Calculated properties

the reaction W(CH3)6(g) + 2 SiH3N(CH3)2(g) → WSi2(s) + 2 CH3NCH2(g) + 4 H2(g) + 6 CH3(g) by rev-vdW-DF2 (remark: this method missed its lab check, putting depositions too far uphill) → electronic energy change of the reaction, ΔE 9.14 eV, free energy of reaction, ΔG<sub>r</sub>, at 200 °C and a partial pressure of 1 bar for each gas 2.13 eV, free energy of reaction, ΔG<sub>r</sub>, at 300 °C and a partial pressure of 1 bar for each gas 0.89 eV, free energy of reaction, ΔG<sub>r</sub>, at 400 °C and a partial pressure of 1 bar for each gas -0.35 eV
reaction 1/2 Co2(CO)8(g) + 2 SiH4(g) → CoSi2(s) + 4 CO(g) + 4 H2(g) by r²SCAN+rVV10//rev-vdW-DF2 (remark: this method missed its lab check, putting depositions too far uphill) → electronic energy change of the reaction, ΔE 1.57 eV, free energy of reaction, ΔG<sub>r</sub>, at 200 °C and a partial pressure of 1 bar for each gas -2.10 eV, free energy of reaction, ΔG<sub>r</sub>, at 300 °C and a partial pressure of 1 bar for each gas -2.79 eV, free energy of reaction, ΔG<sub>r</sub>, at 400 °C and a partial pressure of 1 bar for each gas -3.49 eV
reaction 2 Ni(Me-amd)2(g) + 1/2 Si2H6(g) → Ni2Si(s) + 4 CH3CHNCH3(g) + 4 HCN(g) + 7/2 H2(g), Me-amd: N,N'-dimethylacetamidinate by optB88-vdW//rev-vdW-DF2 (remark: this method missed its lab check, putting depositions too far uphill) → electronic energy change of the reaction, ΔE 3.95 eV, free energy of reaction, ΔG<sub>r</sub>, at 200 °C and a partial pressure of 1 bar for each gas -3.21 eV, free energy of reaction, ΔG<sub>r</sub>, at 300 °C and a partial pressure of 1 bar for each gas -4.49 eV, free energy of reaction, ΔG<sub>r</sub>, at 400 °C and a partial pressure of 1 bar for each gas -5.77 eV
reaction 1/2 [RuF5]2(g) + 5/2 HCHO(g) → Ru(s) + 5/2 CO(g) + 5 HF(g) by RPBE//rev-vdW-DF2 (remark: this method missed its lab check, putting depositions too far uphill) → electronic energy change of the reaction, ΔE -2.67 eV, free energy of reaction, ΔG<sub>r</sub>, at 200 °C and a partial pressure of 1 bar for each gas -5.81 eV, free energy of reaction, ΔG<sub>r</sub>, at 300 °C and a partial pressure of 1 bar for each gas -6.44 eV, free energy of reaction, ΔG<sub>r</sub>, at 400 °C and a partial pressure of 1 bar for each gas -7.06 eV
reaction IrCp(CO)2(g) + 1/2 CH3CH2OH(g) → Ir(s) + CpH(g) + 1/2 CH3CHO(g) + 2 CO(g) by optB88-vdW//rev-vdW-DF2 (remark: this method missed its lab check, putting depositions too far uphill) → electronic energy change of the reaction, ΔE 1.53 eV, free energy of reaction, ΔG<sub>r</sub>, at 200 °C and a partial pressure of 1 bar for each gas -0.05 eV, free energy of reaction, ΔG<sub>r</sub>, at 300 °C and a partial pressure of 1 bar for each gas -0.34 eV, free energy of reaction, ΔG<sub>r</sub>, at 400 °C and a partial pressure of 1 bar for each gas -0.63 eV
reaction Rh(acac)3(g) + 9 O2(g) → Rh(s) + 9 CO2(g) + 6 CO(g) + 21/2 H2(g), acac: acetylacetonate by rev-vdW-DF2 (remark: this method missed its lab check, putting depositions too far uphill) → electronic energy change of the reaction, ΔE -26.01 eV, free energy of reaction, ΔG<sub>r</sub>, at 200 °C and a partial pressure of 1 bar for each gas -38.12 eV, free energy of reaction, ΔG<sub>r</sub>, at 300 °C and a partial pressure of 1 bar for each gas -40.17 eV, free energy of reaction, ΔG<sub>r</sub>, at 400 °C and a partial pressure of 1 bar for each gas -42.25 eV
net deposition reaction Ti(C<sub>6</sub>H<sub>6</sub>)<sub>2</sub> (g) + 2 SiH<sub>3</sub>N(CH<sub>3</sub>)<sub>2</sub> (g) -> TiSi<sub>2</sub> (s) + 2 C<sub>6</sub>H<sub>6</sub> (g) + 2 CH<sub>3</sub>NCH<sub>2</sub> (g) + 4 H<sub>2</sub> (g) by r²SCAN+rVV10//rev-vdW-DF2 (remark: this method missed its lab check, putting depositions too far uphill) → electronic energy change of the reaction, ΔE 1.46 eV, free energy of reaction, ΔG<sub>r</sub>, at 200 °C and a partial pressure of 1 bar for each gas -1.91 eV, free energy of reaction, ΔG<sub>r</sub>, at 300 °C and a partial pressure of 1 bar for each gas -2.52 eV, free energy of reaction, ΔG<sub>r</sub>, at 400 °C and a partial pressure of 1 bar for each gas -3.13 eV
reaction 2 Rh(Me-amd)(CO)2(g) + 9 AlH3(N(CH3)3)(g) → Rh2Al9(s) + 2 CH3NC(CH3)NCH2(g) + 9 N(CH3)3(g) + 4 CO(g) + 29/2 H2(g), Me-amd: N,N'-dimethylacetamidinate by RPBE//rev-vdW-DF2 (remark: this method missed its lab check, putting depositions too far uphill) → electronic energy change of the reaction, ΔE -2.45 eV, free energy of reaction, ΔG<sub>r</sub>, at 200 °C and a partial pressure of 1 bar for each gas -14.35 eV, free energy of reaction, ΔG<sub>r</sub>, at 300 °C and a partial pressure of 1 bar for each gas -16.60 eV, free energy of reaction, ΔG<sub>r</sub>, at 400 °C and a partial pressure of 1 bar for each gas -18.86 eV